Computed values

[HISS] Ag1 Ga1 Pd1 Pt1 (space group I4/mmm, #139), (001) biaxial strain, ε = +2%: DOS near EF (about ±0.2 eV) = 0.215 states/eV per atom, energy relative to the unstrained structure = 5.797 meV atom⁻¹, mean biaxial stress (tension positive) = 3.179 GPa
[hybrid DFT (HSE06)] L12 TiIr3: DOS near EF (about ±0.2 eV) = 0.486 states/eV per atom, average vF = 5.750 10⁵ m/s
[WC+SOC] In2 S1 (space group P-3m1, #164): DOS near EF (about ±0.2 eV) = 0.302 states/eV per atom, average vF = 8.294 10⁵ m/s
[HSE12s] 3R-NbSe2, (0001) biaxial strain, ε = -1%: DOS near EF (about ±0.2 eV) = 0.743 states/eV per atom, average vF = 2.868 10⁵ m/s
[DFT-LDA] C4 Hf2 Nb1 Ti1 (space group Pmm2, #25), in the unit cell of TiTa2NbC4: DOS near EF (about ±0.2 eV) = 0.231 states/eV per atom
[DFT-LDA] Mo1 S4 V1 (space group Amm2, #38): DOS near EF (about ±0.2 eV) = 0.524 states/eV per atom
[DFT (PBEsol)] Hf1 Ru1 Si2 Ti1 (space group I-4m2, #119), in the unit cell of HfRuNiSi2: DOS near EF (about ±0.2 eV) = 0.514 states/eV per atom
[PBEsol+SOC] Co2 Sr1 Zr1 (space group P4/mmm, #123), in the unit cell of CaZrCo2: DOS near EF (about ±0.2 eV) = 0.755 states/eV per atom, highest spin magnetic moment among all atomic sites = 0.368 μ_B, magnitude of the largest atomic orbital magnetic moment = 0.024 μ_B
[HSE03] MgRh5 (space group P-62m): DOS near EF (about ±0.2 eV) = 0.742 states/eV per atom
[r²SCAN+SOC] Au1 Ta1 Ti2 (space group Ama2, #40), in the unit cell of Ti2VAu (remark: doubtful: the average over energy may be far from the value at the Fermi level itself, and can even change the other way): DOS near EF (about ±0.2 eV) = 0.604 states/eV per atom
[DFT-LDA] Ni2 Sn3 (space group P-3m1, #164): DOS near EF (about ±0.2 eV) = 0.536 states/eV per atom
[hybrid DFT (HSE06)] Cu1 P2 Sn1 (space group I-42d, #122): DOS near EF (about ±0.2 eV) = 0.443 states/eV per atom